| formula | symmetry | method | result |
|---|---|---|---|
| Co4Ni5 | I4/m | r²SCAN | Co 3d PDOS per atom integrated over occupied states 7.7; normalized first moment of the occupied Co 3d projected density of states about E_F -3.07 eV; Ni 3d PDOS per atom integrated over occupied states 8.8; normalized first moment of the occupied Ni 3d projected density of states about E_F -2.34 eV |
| UAl2Si | P4/mmm | r²SCAN | U 6d PDOS per atom integrated over occupied states 3.5; normalized first moment of the occupied U 6d projected density of states about E_F -3.37 eV; U 5f PDOS per atom integrated over occupied states 3.0; normalized first moment of the occupied U 5f projected density of states about E_F -0.97 eV; Al 3p PDOS per atom integrated over occupied states 1.7; normalized first moment of the occupied Al 3p projected density of states about E_F -3.36 eV |
| TlBiGeS4 | P21/c | r2SCAN+rVV10 | Tl 6s PDOS per atom integrated over occupied states 1.9; centroid of the occupied Tl 6s PDOS (E_VBM = 0) -3.79 eV; Tl 6p PDOS per atom integrated over occupied states 0.9; Bi 6s PDOS per atom integrated over occupied states 2.0; centroid of the occupied Bi 6s PDOS (E_VBM = 0) -9.68 eV; Bi 6p PDOS per atom integrated over occupied states 2.1 |
| WCrMn | Imma | r²SCAN | W 5d PDOS per atom integrated over occupied states 5.0; normalized first moment of the occupied W 5d projected density of states about E_F -2.75 eV; Cr 3d PDOS per atom integrated over occupied states 5.2; normalized first moment of the occupied Cr 3d projected density of states about E_F -2.38 eV; Mn 3d PDOS per atom integrated over occupied states 5.8; normalized first moment of the occupied Mn 3d projected density of states about E_F -2.53 eV |
| Zn2SnF6 | P-31m | r²SCAN | F 2p PDOS per atom integrated over occupied states 5.7; centroid of the occupied F 2p PDOS (E_VBM = 0) -4.35 eV |
| Sb3As2 | R-3m | r2SCAN+rVV10 | Sb 5s PDOS per atom integrated over occupied states 1.8; normalized first moment of the occupied Sb 5s projected density of states about E_F -9.18 eV; Sb 5p PDOS per atom integrated over occupied states 3.0; normalized first moment of the occupied Sb 5p projected density of states about E_F -3.53 eV; As 4s PDOS per atom integrated over occupied states 1.8; normalized first moment of the occupied As 4s projected density of states about E_F -10.87 eV |
| Ca2GeSi2 | C2/m | r²SCAN | Ge 4s PDOS per atom integrated over occupied states 1.5; normalized first moment of the occupied Ge 4s projected density of states about E_F -9.10 eV; Ge 4p PDOS per atom integrated over occupied states 3.3; normalized first moment of the occupied Ge 4p projected density of states about E_F -3.42 eV; Si 3p PDOS per atom integrated over occupied states 3.4; normalized first moment of the occupied Si 3p projected density of states about E_F -2.93 eV |
| RuPdAs | F-43m | r²SCAN | Ru 4d PDOS per atom integrated over occupied states 7.4; normalized first moment of the occupied Ru 4d projected density of states about E_F -2.13 eV; Pd 4d PDOS per atom integrated over occupied states 9.1; normalized first moment of the occupied Pd 4d projected density of states about E_F -3.71 eV; As 4s PDOS per atom integrated over occupied states 1.5; normalized first moment of the occupied As 4s projected density of states about E_F -12.65 eV |
| Sc4SbPTe2 | P2/m | r²SCAN | P 3p PDOS per atom integrated over occupied states 4.1; normalized first moment of the occupied P 3p projected density of states about E_F -3.53 eV; Te 5s PDOS per atom integrated over occupied states 1.7; normalized first moment of the occupied Te 5s projected density of states about E_F -12.31 eV; Te 5p PDOS per atom integrated over occupied states 4.7; normalized first moment of the occupied Te 5p projected density of states about E_F -3.93 eV |
| Ni7GaAs2 | I4/mmm | r²SCAN | As 4s PDOS per atom integrated over occupied states 1.6; normalized first moment of the occupied As 4s projected density of states about E_F -12.75 eV; As 4p PDOS per atom integrated over occupied states 3.9; normalized first moment of the occupied As 4p projected density of states about E_F -5.23 eV |
| ζ-V4C3 | - | r²SCAN | V 3d PDOS per atom integrated over occupied states 3.8; normalized first moment of the occupied V 3d projected density of states about E_F -3.06 eV; C 2p PDOS per atom integrated over occupied states 3.3; normalized first moment of the occupied C 2p projected density of states about E_F -4.59 eV |
| Sr2ZrSnO6 | P21/c | r²SCAN | O 2p PDOS per atom integrated over occupied states 5.1; centroid of the occupied O 2p PDOS (E_VBM = 0) -1.54 eV |
| HfTaCr | Imma | r²SCAN | Hf 5d PDOS per atom integrated over occupied states 3.0; normalized first moment of the occupied Hf 5d projected density of states about E_F -1.45 eV; Ta 5d PDOS per atom integrated over occupied states 4.1; normalized first moment of the occupied Ta 5d projected density of states about E_F -1.76 eV; Cr 3d PDOS per atom integrated over occupied states 5.0; normalized first moment of the occupied Cr 3d projected density of states about E_F -1.79 eV |
| YAu2In | P63/mmc | r²SCAN | Y 4d PDOS per atom integrated over occupied states 2.1; normalized first moment of the occupied Y 4d projected density of states about E_F -2.89 eV; Au 5d PDOS per atom integrated over occupied states 9.6; normalized first moment of the occupied Au 5d projected density of states about E_F -5.08 eV; In 5s PDOS per atom integrated over occupied states 1.3; normalized first moment of the occupied In 5s projected density of states about E_F -6.15 eV |
| C16H15BrN2S2 | P-1 | r2SCAN+rVV10 | S 3p PDOS per atom integrated over occupied states 3.8; centroid of the occupied S 3p PDOS (E_VBM = 0) -3.73 eV; Br 4p PDOS per atom integrated over occupied states 4.9; centroid of the occupied Br 4p PDOS (E_VBM = 0) -3.65 eV |
| L12 Ni3Ga | - | r²SCAN | Ni 3d PDOS per atom integrated over occupied states 8.8; normalized first moment of the occupied Ni 3d projected density of states about E_F -1.98 eV; Ga 4s PDOS per atom integrated over occupied states 1.3; normalized first moment of the occupied Ga 4s projected density of states about E_F -7.45 eV; Ga 4p PDOS per atom integrated over occupied states 2.5; normalized first moment of the occupied Ga 4p projected density of states about E_F -4.36 eV |
| K2Ru3O8 | C2/m | r²SCAN | K 3p PDOS per atom integrated over occupied states 6.0; centroid of the occupied K 3p PDOS (E_VBM = 0) -12.68 eV; Ru 4d PDOS per atom integrated over occupied states 5.7; centroid of the occupied Ru 4d PDOS (E_VBM = 0) -4.15 eV; O 2p PDOS per atom integrated over occupied states 4.8; centroid of the occupied O 2p PDOS (E_VBM = 0) -4.00 eV |
| Hf3IrPd2Al3 | P-62m | r²SCAN | Al 3p PDOS per atom integrated over occupied states 2.4; normalized first moment of the occupied Al 3p projected density of states about E_F -3.20 eV |
| Sc(HCO2)3 | R-3c | r2SCAN+rVV10 | O 2p PDOS per atom integrated over occupied states 4.7; centroid of the occupied O 2p PDOS (E_VBM = 0) -2.90 eV |
| Ba2Ag3AuBi4 | P-4m2 | r2SCAN+rVV10 | Bi 6s PDOS per atom integrated over occupied states 1.9; normalized first moment of the occupied Bi 6s projected density of states about E_F -11.04 eV; Bi 6p PDOS per atom integrated over occupied states 4.0; normalized first moment of the occupied Bi 6p projected density of states about E_F -2.64 eV |
| Sc2CrC3 | Pbam | r²SCAN | Sc 3d PDOS per atom integrated over occupied states 1.8; normalized first moment of the occupied Sc 3d projected density of states about E_F -3.08 eV; Cr 3d PDOS per atom integrated over occupied states 5.0; normalized first moment of the occupied Cr 3d projected density of states about E_F -2.77 eV; C 2p PDOS per atom integrated over occupied states 3.3; normalized first moment of the occupied C 2p projected density of states about E_F -4.03 eV |
| Ca2Pt3In | R-3m | r²SCAN | Pt 5d PDOS per atom integrated over occupied states 9.2; normalized first moment of the occupied Pt 5d projected density of states about E_F -3.20 eV; In 5s PDOS per atom integrated over occupied states 1.3; normalized first moment of the occupied In 5s projected density of states about E_F -6.43 eV; In 5p PDOS per atom integrated over occupied states 2.6; normalized first moment of the occupied In 5p projected density of states about E_F -3.43 eV |
| RbH2PO3 | P21/c | r²SCAN | Rb 4p PDOS per atom integrated over occupied states 6.0; centroid of the occupied Rb 4p PDOS (E_VBM = 0) -7.89 eV; H 1s PDOS per atom integrated over occupied states 0.7; centroid of the occupied H 1s PDOS (E_VBM = 0) -4.34 eV; P 3p PDOS per atom integrated over occupied states 1.5; centroid of the occupied P 3p PDOS (E_VBM = 0) -4.75 eV |
| Cs2CaAg2(SCN)6·2H2O | P21/c | r2SCAN+rVV10 | Cs 5p PDOS per atom integrated over occupied states 6.0; centroid of the occupied Cs 5p PDOS (E_VBM = 0) -7.52 eV; Ag 4d PDOS per atom integrated over occupied states 9.9; centroid of the occupied Ag 4d PDOS (E_VBM = 0) -2.57 eV; C 2p PDOS per atom integrated over occupied states 2.1; centroid of the occupied C 2p PDOS (E_VBM = 0) -4.46 eV |
| Hf2FePdCu2Al2 | P-4m2 | r²SCAN | Hf 5d PDOS per atom integrated over occupied states 3.2; normalized first moment of the occupied Hf 5d projected density of states about E_F -2.64 eV; Fe 3d PDOS per atom integrated over occupied states 6.9; normalized first moment of the occupied Fe 3d projected density of states about E_F -1.74 eV; Pd 4d PDOS per atom integrated over occupied states 9.2; normalized first moment of the occupied Pd 4d projected density of states about E_F -4.00 eV |
| SrPa2N4 | Cmcm | r²SCAN | Pa 6d PDOS per atom integrated over occupied states 2.0; centroid of the occupied Pa 6d PDOS (E_VBM = 0) -2.76 eV; Pa 5f PDOS per atom integrated over occupied states 1.6; centroid of the occupied Pa 5f PDOS (E_VBM = 0) -1.52 eV; N 2p PDOS per atom integrated over occupied states 3.9; centroid of the occupied N 2p PDOS (E_VBM = 0) -1.94 eV |
| Na2Mn2(C2O4)3·2H2O | P21/c | r2SCAN+U+rVV10 | Mn 3d PDOS per atom integrated over occupied states 5.2; centroid of the occupied Mn 3d PDOS (E_VBM = 0) -2.11 eV; H 1s PDOS per atom integrated over occupied states 0.4; centroid of the occupied H 1s PDOS (E_VBM = 0) -8.50 eV; C 2p PDOS per atom integrated over occupied states 1.9; centroid of the occupied C 2p PDOS (E_VBM = 0) -7.47 eV |
| La3Ru3Zn8 | Immm | r²SCAN | La 5d PDOS per atom integrated over occupied states 2.6; normalized first moment of the occupied La 5d projected density of states about E_F -2.28 eV; La 4f PDOS per atom integrated over occupied states 0.2; normalized first moment of the occupied La 4f projected density of states about E_F -1.42 eV; Ru 4d PDOS per atom integrated over occupied states 7.7; normalized first moment of the occupied Ru 4d projected density of states about E_F -1.73 eV |
| Ca2CeHfAs4 | P2/m | r²SCAN | Ce 5d PDOS per atom integrated over occupied states 2.3; Ce 4f PDOS per atom integrated over occupied states 1.0; centroid of the occupied Ce 4f PDOS (E_VBM = 0) -0.79 eV; Hf 5d PDOS per atom integrated over occupied states 2.7; As 4s PDOS per atom integrated over occupied states 1.6; centroid of the occupied As 4s PDOS (E_VBM = 0) -9.98 eV |
| CuNi(SO4)2 | P21/c | r2SCAN+U | O 2p PDOS per atom integrated over occupied states 4.9; centroid of the occupied O 2p PDOS (E_VBM = 0) -3.33 eV |
| C14H15ClN2O | P-1 | r2SCAN+rVV10 | C 2p PDOS per atom integrated over occupied states 2.7; centroid of the occupied C 2p PDOS (E_VBM = 0) -5.13 eV; H 1s PDOS per atom integrated over occupied states 0.6; centroid of the occupied H 1s PDOS (E_VBM = 0) -5.99 eV; O 2p PDOS per atom integrated over occupied states 4.6; centroid of the occupied O 2p PDOS (E_VBM = 0) -3.85 eV |
| PbBiSbO6 | P-31c | r²SCAN | O 2p PDOS per atom integrated over occupied states 5.0; centroid of the occupied O 2p PDOS (E_VBM = 0) -2.81 eV |